Computed values

formula  space group  system  method  remark  result  measured
Co  Fm-3m  -  DFT-PBE  -  bulk modulus K 215 GPa  bulk modulus = 187 GPa (fcc)
ZrNbMo2N4  P2/m  +0.75% biaxial strain in the (001) plane  DFT-PBEsol  -  volume per atom 10.6 Å3/atom  -
ordered InSb0.5P0.5  P-4m2  -  revPBE  without LO-TO splitting  highest-frequency Γ mode without LO–TO splitting 253 cm^-1  -
ordered InAs0.25Sb0.75  Amm2  at the lattice parameters of Ga4AsSb3  DFT-PBEsol  -  lowest Γ-point phonon frequency excluding acoustic modes (imaginary reported as negative) -39.30 cm^-1  -